## GaInO4Zn (space group No. 10), Al–F complex (Al_{Ga}–F_{i}), Ga and Zn ordered in rows, charge +2, spin 3/2, about C1 symmetry, nucleus: In with 6 O at 2.13 to 2.27 Å, 3.31 Å from the atom with the most spin
DD-PBE0 on HSE06 geometries results
remark: the isotropic part lacks core polarization
isotropic hyperfine coupling constant a_iso for ¹¹⁵In: -5.76 MHz
¹¹⁵In dipolar hyperfine coupling T (A∥ = A_iso + 2T): -0.10 MHz

## bixbyite In2O3, Zn-for-In substitution (Zn_{In}), charge +1, spin 1, on the In site with 6 O at a mean 2.19 Å, about C2 symmetry, nucleus: In with 6 O at 2.14 to 2.21 Å, 2.16 Å from the atom with the most spin, mean of 2 alike
DD-PBE0 on HSE06 geometries results
remark: a lower, rearranged state exists; the isotropic part lacks core polarization
isotropic hyperfine coupling constant a_iso for ¹¹⁵In: -66.8 MHz
¹¹⁵In dipolar hyperfine coupling T (A∥ = A_iso + 2T): -1.76 MHz